Computed values

At the GGA-PBEsol level, hexagonal YPtSn (P6̄2m) shows an E_f of -1.14 eV atom⁻¹.
According to r²SCAN, monoclinic Sc₅Fe (C2/m) has an E_f of 0.04 eV atom⁻¹.
At the r²SCAN level, Fe10CoNi (P-1) shows an E_f of -0.08 eV atom⁻¹.
At the r2SCAN+D3(BJ) level, a sheet of monoclinic InGa₅Se₅S (Cm) (1-layer-thick film) shows an E_f of -0.64 eV atom⁻¹.
At the SOGGA level, Hf6N5 (C2/m) (remark: doubtful: it includes the strain energy of another functional's geometry) shows an E_f of -1.83 eV atom⁻¹.
At the SOGGA level, hexagonal YScCSe (P6₃mc) (remark: doubtful: it includes the strain energy of another functional's geometry) shows an E_f of -1.16 eV atom⁻¹.
According to LDA, monoclinic CsKNa₂TeSe (Pm) (remark: doubtful: it includes the strain energy of another functional's geometry) has an E_f of -1.05 eV atom⁻¹.
According to HSE06, tetragonal HfPd₅Al (P4/mmm) has an E_f of -0.99 eV atom⁻¹.
At the r²SCAN level, cubic La₄O (Pm3̄m) shows an E_f of -1.20 eV atom⁻¹.
According to LDA, Pb2Cd2Sn4Te3S5 (Cm) (remark: doubtful: it includes the strain energy of another functional's geometry) has an E_f of -0.47 eV atom⁻¹.
According to r²SCAN, hexagonal PtTe (P6₃/mmc) has an E_f of -0.20 eV atom⁻¹.
At the HSE06 level, orthorhombic BaSr₃Rh₂H₁₀ (Pmm2) shows an E_f of -0.67 eV atom⁻¹.
According to r²SCAN, monoclinic Ba₄SiGeTe₈ (Pm) has an E_f of -1.26 eV atom⁻¹.
At the HSE06 level, orthorhombic BeZnTe₂ (Pna2₁) shows an E_f of -0.54 eV atom⁻¹.
At the SevenNet-0 (machine-learned potential) level, hexagonal MgMn₂Zn₃Se₆ (P6̄2m) shows an E_f of -0.61 eV atom⁻¹.
According to r²SCAN, tetragonal TiNiSi₂ (P4/nmm) has an E_f of -0.58 eV atom⁻¹.